Simulation summary

## Sr4GeS5 (space group I4)
DFT-PBEsol results
C13: 16.47 GPa
C33: 114.8 GPa
C44: 17.89 GPa
Poisson's ratio (Hill): 0.259
longitudinal sound velocity vl (polycrystalline): 4.858 km/s
polycrystalline transverse sound velocity: 2.771 km/s

## CoAl2 (space group Fm-3m, No. 225), using the PtAl2 cell parameters
vdW-DF-C09 results
remark: without LO-TO splitting
maximum zone-center phonon frequency (no LO-TO splitting): 249 1/cm

## Au4Sn (space group I4/m, No. 87)
DFT-PBEsol results
formation energy: -0.06 eV/atom

## Al5Sb3As2 (space group Cm), +2.25% biaxial strain in the (001) plane, other dimensions held
HSEsol results
theoretical Eg^dir: 1.701 eV